Computed values

Task: estimate the PBE result for a (010) slab of SiC (Cm) (8.4 Å film).
Answer: γ_surf 1.19 J m-2
Measurements on SiC (hexagonal, P63mc) find a mean surface energy of 3 J/m².

Task: estimate the r²SCAN+D4 result for a (11-20) slab of Al₂NP (P3m1) (8.7 Å film) (remark: doubtful: it includes the strain energy of another functional's geometry).
Answer: γ_surf 0.53 J m-2

Q: What does r²SCAN give for a (10-10) slab of WN (P6₃mc) (5.0 Å film)?
A: The γ_surf is 1.13 J m-2.

Task: estimate the PBE+D3 result for a (110) slab of Na₂LiGaAs₂ (Cmce) (4.6 Å film) (remark: doubtful: it includes the strain energy of another functional's geometry).
Answer: γ_surf 0.76 J m-2

Task: estimate the PET-OMat-S (machine-learned potential) result for a (11-20) slab of ordered Cd₀.₅Zn₀.₅S (P3m1) (7.9 Å film).
Answer: γ_surf 0.28 J m-2

Task: estimate the EAM (force field) result for a (0001) slab of 4H-Ag (7.0 Å film).
Answer: γ_surf 0.85 J m-2
When Ag (Fm-3m) is measured, the mean surface energy is 1.13 J/m² (solid-vapor).

Task: estimate the PET-OMat-S (machine-learned potential) result for a (110) slab of β-brass (CuZn) (6.2 Å film).
Answer: γ_surf 1.08 J m-2

Q: What does PBEsol give for a (10-11) slab of hexagonal GeSb₂Te₄ (7.5 Å film) (remark: doubtful: it includes the strain energy of another functional's geometry)?
A: The γ_surf is 0.38 J m-2.

Q: What does PBEsol give for the (0001) surface of Pb3Sn (P63/mmc) (8.5 Å film)?
A: The γ_surf is 0.49 J m-2.

Q: What does PBEsol give for a (11-20) slab of ordered Cd₀.₂₅Hg₀.₂₅Zn₀.₅S (P3m1) (3.9 Å film)?
A: The γ_surf is 0.29 J m-2.

Q: What does CHGNet 0.3.0 (machine-learned potential) give for a (001) slab of rock-salt TiN (14.9 Å film)?
A: The γ_surf is 0.79 J m-2.

Task: estimate the PET-OMAD-S (machine-learned potential) result for the (11-20) surface of In3GaN4 (R3m) (6.9 Å film).
Answer: γ_surf 1.38 J m-2

Task: estimate the WC result for a (010) slab of FeCo₂Pt₃ (C2/m) (5.7 Å film) (remark: doubtful: it includes the strain energy of another functional's geometry).
Answer: γ_surf 2.78 J m-2

Task: estimate the PET-OMAD-S (machine-learned potential) result for a (10-10) slab of wurtzite ZnSe (6.9 Å film).
Answer: γ_surf 0.34 J m-2
In the lab, ZnSe (F-43m) shows a surface energy of 0.6 J/m² ((110) face, fracture energy, fracture experiments).

Task: estimate the PBEsol result for a (010) slab of MoPAs (Cmc2₁) (11.6 Å film) (remark: doubtful: it includes the strain energy of another functional's geometry).
Answer: γ_surf 1.25 J m-2

Q: What does PBEsol give for a (100) slab of face-centered tetragonal In (10.1 Å film)?
A: The γ_surf is 0.50 J m-2.
When In (I4/mmm) is measured, the mean surface energy is 0.674 J/m² (high temperature, near melting point).

Task: estimate the PET-OMAD-S (machine-learned potential) result for the (11-20) surface of Ba2Ag2CS (P-6m2) (6.4 Å film).
Answer: γ_surf 0.52 J m-2

Q: What does PBEsol give for the (100) surface of LaSi2NbO8 (I-4m2) (3.4 Å film)?
A: The γ_surf is 0.83 J m-2.

Task: estimate the LDA result for a (101) slab of CuO (P4₂/mmc) (7.7 Å film) (remark: doubtful: it includes the strain energy of another functional's geometry).
Answer: γ_surf 0.98 J m-2

Task: estimate the PBE result for a (11-20) slab of CuCrS₂ (R3m) (3.5 Å film) (remark: doubtful: it includes the strain energy of another functional's geometry).
Answer: γ_surf 0.51 J m-2

Q: What does PBE give for the (001) surface of rock-salt SrO (Fm-3m) (10.4 Å film)?
A: The γ_surf is 0.51 J m-2.

Task: estimate the revTPSS result for the (11-20) surface of PbSnSTe (R3m) (8.8 Å film) (remark: doubtful: it includes the strain energy of another functional's geometry).
Answer: γ_surf 0.26 J m-2

Task: estimate the MACE-MPA-0 (machine-learned potential) result for a (100) slab of rutile MoO₂ (7.0 Å film).
Answer: γ_surf 1.15 J m-2

Q: What does PBE+D3(BJ) give for a (11-20) slab of InGaAlAs₃ (P3m1) (6.2 Å film) (remark: doubtful: it includes the strain energy of another functional's geometry)?
A: The γ_surf is 0.80 J m-2.

Task: estimate the PET-MAD-S 1.6 (machine-learned potential) result for the (001) surface of Cu2Zn (Cmcm) (7.4 Å film).
Answer: γ_surf 1.60 J m-2

Task: estimate the PBEsol result for a (11-20) slab of TaWMo (P3m1) (11.3 Å film) (remark: doubtful: it includes the strain energy of another functional's geometry).
Answer: γ_surf 3.21 J m-2

Q: What does PET-OMat-S (machine-learned potential) give for a (110) slab of ordered Rb₀.₅K₀.₅Br₀.₅I₀.₅ (P4/mmm) (10.6 Å film)?
A: The γ_surf is 0.08 J m-2.

Q: What does PBE give for a (0001) slab of Fe₃Co₂ (R-3m) (4.1 Å film)?
A: The γ_surf is 2.51 J m-2.

Q: What does PBEsol give for the (001) surface of Ta2MoSi6 (C222) (19.6 Å film)?
A: The γ_surf is 2.50 J m-2.

Task: estimate the r²SCAN result for the (100) surface of ZrO2 (P42/nmc) (9.1 Å film) (remark: doubtful: it includes the strain energy of another functional's geometry).
Answer: γ_surf 1.62 J m-2
In experiments on ZrO2 (tetragonal, P42/nmc), the mean surface energy is 0.9 J/m² (nanostructure, surface enthalpy, nanocrystalline samples, area from XRD crystallite size, oxide melt solution calorimetry).

Q: What does r²SCAN+SOC give for a (11-20) slab of K₄ZnCSe (R3m) (13.8 Å film) (remark: doubtful: it includes the strain energy of another functional's geometry)?
A: The γ_surf is 0.31 J m-2.

Q: What does CHGNet 0.3.0 (machine-learned potential) give for a (001) slab of Mn (P4₁32) (4.4 Å film)?
A: The γ_surf is 2.47 J m-2.